{"compound": "stishovite (SiO2)", "space_group": "P42/mnm", "method": "CHGNet 0.3.0 (machine-learned potential)", "energy relative to the P3121 structure [meV/atom]": 197.4}
{"compound": "SbS2H", "space_group": "R3m", "method": "EV93", "density of states within about 0.2 eV of the Fermi level [states/eV per atom]": 0.635, "mean Fermi velocity [10⁵ m/s]": 4.155}
{"compound": "monoclinic ZrMoWO₈ (zirconium molybdenum tungsten oxide)", "space_group": "Cm", "method": "LDA", "mean electron effective mass [m_e]": 0.83}
{"compound": "Sc2GaF9", "space_group": "P-3m1", "method": "BEEF-vdW", "remark": "doubtful", "hole mass (harmonic mean over directions) [m_e]": 3.359}